Calculations on N2NbY (#194) with HSE06 yield a calculated Eg (direct) of 0.76 eV.
With HSEsol, we obtain for ordered CuGaTe1.5S0.5 (#5) a ΔHf of -0.46 eV/atom.